Simulation summary

Q: What does r2SCAN with spin–orbit coupling give for RbSc(CO3)2 [C2/c]?
A: The hole-band spin splitting is 0.00 meV, the spin-splitting parameter α of the valence band is 0.00 eV Å, the conduction-electron spin splitting is 0.00 meV and the spin-splitting coefficient α for conduction electrons is 0.00 eV Å.

Task: estimate the r²SCAN result for LiAsF6·H2O [Imma, No. 74].
Answer: Li-site Vzz -0.13 ×10²¹ V/m², electric field gradient asymmetry η at the lithium nucleus 0.07, magnitude of the Li quadrupole coupling constant 0.126 MHz, maximum lithium nuclear quadrupole resonance (NQR) frequency 0.063 MHz, H-site Vzz 4.00 ×10²¹ V/m² and electric field gradient asymmetry η at the hydrogen nucleus 0.11

Q: What does r²SCAN give for Pd5Ni2La5 [C2/m, No. 12]?
A: The ħω_p (intraband, unscreened) is 2.83 eV, the minimum Drude plasma frequency over polarization directions is 2.56 eV, the lowest bulk plasmon energy is 10.56 eV, the plasmonic figure of merit −ε′/ε″ at 633 nm is 0.10, the solar absorptivity of the opaque material is 44 % and the visible light transmittance of a 10 nm film is 28 %.

Q: What does r2SCAN with spin–orbit coupling give for C28H40O2 [P-1, No. 2]?
A: The hole-band spin splitting is 0.00 meV, the spin-splitting parameter α of the valence band is 0.00 eV Å, the conduction-electron spin splitting is 0.00 meV and the spin-splitting coefficient α for conduction electrons is 0.00 eV Å.

Q: What does HSE06 give for Rb2TiI6 [Fm-3m]?
A: The calculated band-gap energy is 1.71 eV.

Q: What does r²SCAN give for GaNiSc4 [P2_1/m, No. 11]?
A: The magnitude of the Ga quadrupole coupling constant is 14.2 MHz and the maximum gallium nuclear quadrupole resonance (NQR) frequency is 7.33 MHz.

Q: What does r²SCAN give for Zn2TiO4 [C2]?
A: The energy separation ΔE to the next valence band is 0.06 eV.

Task: estimate the r²SCAN result for Cu2YCa2 [P4/mbm, No. 127].
Answer: nearest-neighbour spacing d(Cu–Cu) 2.44 Å, nearest-neighbour bond length d(Y–Cu) 2.99 Å and nearest-neighbour bond length d(Ca–Cu) 3.13 Å

Q: What does r²SCAN give for Sn6V6Tm [P6/mmm, No. 191] (remark: metallic, and in good metals electrons carry most of the heat)?
A: The ratio of bulk modulus to shear modulus is 1.48, the longitudinal speed of sound is 5.46 km s⁻¹, the transverse elastic wave velocity vt is 3.25 km s⁻¹, the mean sound velocity vm is 3.60 km s⁻¹, the Debye temperature TD is 407 K and the minimum lattice thermal conductivity is 0.96 W/m-K.

Task: estimate the r²SCAN result for K4RuO5 [C2].
Answer: nearest-neighbour bond length d(Ru–O) 1.79 Å and nearest-neighbour bond length d(K–O) 2.55 Å

Q: What does r2SCAN+rVV10 give for CrHfSe4 [P2/m]?
A: The G-modulus is 20.5 GPa, the modulus of elasticity is 52.6 GPa, the ν is 0.28, the calculated density is 6.68 g cm⁻³, the bulk modulus is 36.9 GPa and the universal elastic anisotropy index is 2.2.

Task: estimate the r2SCAN+rVV10 result for Ca4SiBr4 [C2/m].
Answer: hull distance 0.0 meV atom⁻¹, cohesive energy of the solid 3.91 eV/atom and calculated density 3.12 g cm⁻³

Task: estimate the r2SCAN+rVV10 result for GaIn2PbBr5 [Cmc2_1, No. 36].
Answer: mean atomic volume 32.5 Å^3/atom

Q: What does r2SCAN+rVV10 give for TaTe3 [P2_1/m, No. 11]?
A: The avg. Bader charge (Ta) is 1.38 e and the avg. Bader charge (Te) is -0.46 e.

Q: What does r²SCAN give for Cu2HoSi2 [I4/mmm, No. 139]?
A: The ρ × λ (worst axis) is 17.2 ×10⁻¹⁶ Ω m².

Task: estimate the r²SCAN result for ZnAu2Pd [P4/mmm, No. 123].
Answer: magnitude of the Zn quadrupole coupling constant 3.13 MHz and maximum zinc nuclear quadrupole resonance (NQR) frequency 0.939 MHz

Task: estimate the r²SCAN result for AgMnTi2 [P4/mmm, No. 123].
Answer: L* (CIELAB colour) 78, CIE 1976 a* coordinate 3, b* 0.00 and chroma (C*ab) 3

Q: What does r2SCAN+rVV10 give for SnVS3 [Pnma]?
A: The DOS at the Fermi level (SOC included) is 0.39 per eV per atom.

Task: estimate the r²SCAN result for Pd2NbMg [P4/mmm, No. 123].
Answer: magnitude of the Nb quadrupole coupling constant 1.40 MHz, maximum niobium nuclear quadrupole resonance (NQR) frequency 0.233 MHz, Pd-site Vzz 1.87 ×10²¹ V/m², electric field gradient asymmetry η at the palladium nucleus 0.00, magnitude of the Pd quadrupole coupling constant 29.8 MHz and maximum palladium nuclear quadrupole resonance (NQR) frequency 8.95 MHz

Q: What does r²SCAN give for SrNa2P4O12 [P4/nbm, No. 125]?
A: The magnitude of the Sr quadrupole coupling constant is 14.4 MHz, the maximum strontium nuclear quadrupole resonance (NQR) frequency is 2.39 MHz, the P-site Vzz is -8.18 ×10²¹ V/m² and the electric field gradient asymmetry η at the phosphorus nucleus is 0.60.

Q: What does r²SCAN give for SnNi9Mn2 [P4/mmm, No. 123]?
A: The mean atomic volume is 11.7 Å^3/atom.

Q: What does r²SCAN give for Mn3Co [P4/mmm]?
A: The absorption cross section per unit volume of a small sphere in water from 400 to 700 nm is 10 μm²/μm³ and the absorption cross section per unit volume of a small sphere in water from 700 to 1350 nm is 5.7 μm²/μm³.

Task: estimate the r²SCAN result for Fe8Hf3Ge [R3m, No. 160].
Answer: d ln M/d ln V 1.04 and bulk modulus 155 GPa

Q: What does r²SCAN give for Zn5Ir2La [Immm, No. 71]?
A: The Drude plasma energy ħΩ_p is 4.47 eV, the Fermi velocity vF (rms) is 6.47 ×10⁵ m/s, the ρλ is 16.6 ×10⁻¹⁶ Ω m², the min. plasma freq. is 3.80 eV, the ωp,max is 5.10 eV and the product of resistivity and electron mean free path along the most favourable axis is 12.0 ×10⁻¹⁶ Ω m².

Q: What does r²SCAN give for TiHf3Sb2P2 [P3m1, No. 156]?
A: The heat of formation is -1.08 eV/atom.

Task: estimate the r2SCAN+rVV10 result for CdTl4I6 [P4/mnc, No. 128].
Answer: average volume of thallium atoms by Bader partitioning 30.9 Å^3, average volume of cadmium atoms by Bader partitioning 18.8 Å^3 and average volume of iodine atoms by Bader partitioning 43.3 Å^3

Task: estimate the r2SCAN+rVV10 shifted to the HSE06 gap result for CrSr3P3 [Cmce, No. 64].
Answer: calculated absorption onset relative to the band gap 0.19 eV, photon energy at which the direct absorption coefficient reaches 10 μm⁻¹ 0.82 eV, direct absorption coefficient at 589 nm 10 per μm and η_max of an ideal 0.5 μm thick solar cell (direct transitions only) 15.0 %

Task: estimate the HSE06 result for CaK2GeCl6 [R3, No. 146].
Answer: calculated band-gap energy 4.83 eV

Q: What does r²SCAN give for Li2CrO4·2H2O [P2_12_12_1, No. 19]?
A: The heat of formation is -1.63 eV/atom.

Task: estimate the r²SCAN result for NiCo7Fe2 [C2/m, No. 12].
Answer: heat of formation 0.01 eV/atom

Task: estimate the r²SCAN result for ordered Hf0.75Zr0.25Pt [Pm, No. 6].
Answer: absorption cross section per unit volume of a small sphere in water from 400 to 700 nm 14 μm²/μm³ and absorption cross section per unit volume of a small sphere in water from 700 to 1350 nm 5.8 μm²/μm³

Q: What does r²SCAN give for AuPtPd2 [R-3m, No. 166]?
A: The nearest-neighbour bond length d(Pd–Pt) is 2.78 Å and the nearest-neighbour spacing d(Au–Au) is 2.80 Å.